formula & symmetry & system & method & remark & result \\
\hline
Ga2SbB2P5 & Cm & - & r²SCAN & without LO-TO splitting & highest zone-center phonon 743 cm-1 \\
Ba2ZnCuP2 & P-6m2 & - & GGA-PBEsol & - & lowest optical phonon at the zone centre (negative if imaginary) 77.96 cm⁻¹ \\
ordered Zn0.5Cd0.5At2 & I-4 & 1/1 superlattice & r²SCAN & - & static dielectric constant 7.3 \\
Hg3S2Te & R3m & - & r²SCAN & - & formation energy -0.18 eV/atom \\
Mg2PbS3 & P-3m1 & +2% (0001) biaxial strain & LDA & - & calculated band gap 1.35 eV \\
In3Ga3Al2Sb8 & R3m & - & r²SCAN & - & volume 31.3 Å³/atom \\
D022 TaNi3 & - & -2.4% (100) biaxial strain & GGA-PBEsol & - & density of states within about 0.2 eV of the Fermi level 0.384 states/eV per atom; mean Fermi velocity 4.339 10⁵ m/s; energy relative to the unstrained cell 14.20 meV/atom; mean in-plane stress, positive in tension -8.258 GPa \\
HfCo3 & Pm-3m & - & PET-OMat-S (machine-learned potential) & - & formation energy -0.22 eV/atom \\
CrB3 & R-3m & - & LAK & - & formation energy -0.09 eV/atom \\
ordered InAs0.8Sb0.2 & R3m & uniaxial [11-20] strain of +0.75% & PET-MAD-S 1.6 (machine-learned potential) & - & energy relative to the unstrained cell 0.299 meV/atom; uniaxial stress, positive in tension 0.457 GPa \\
Hf3ZrN4Se2 & Cm & - & HSE & - & calculated band gap 1.35 eV \\
PdSe2F & C2221 & +3% uniaxial strain along [100] & MACE-MPA-0 (machine-learned potential) & - & volume 20.2 Å³/atom \\
Ta2Mo4C3N3 & P3m1 & - & r²SCAN & - & volume 10.3 Å³/atom \\
Ga5AlPN5 & P3m1 & - & HLE17 & - & density of states within about 0.4 eV of the Fermi level 0.036 states/eV per atom \\
ordered GaP0.5Sb0.5 & R3m & uniaxial [0001] strain of +2.4% & r²SCAN+SOC & - & density of states within about 0.2 eV of the Fermi level 0.018 states/eV per atom \\
WV4C5 & P-6m2 & - & GGA-PBEsol & without LO-TO splitting & highest zone-center phonon 736 cm-1 \\